Calculated properties

| Formula | Case | Method | Remark | Shortest bond length Zr-O [Å] | Longest bond length Zr-O [Å] | Bond length Zr-H [Å] |
|---|---|---|---|---|---|---|
| hydroxyl-covered monoclinic ZrO₂(1̄11) with a bridging OH density of 4.5 × 10¹⁴ cm⁻² | surface Zr atom (bonded to 6 O and H; 1.3 Å below the adsorbate-free surface's top heavy atom) beside intact adsorbed SiH2I2, coverage 0.75 per nm² | r2SCAN+rVV10 | at best metastable, as a reacted form is lower; a bond of the surface opens | 2.03 | 2.36 | 2.21 |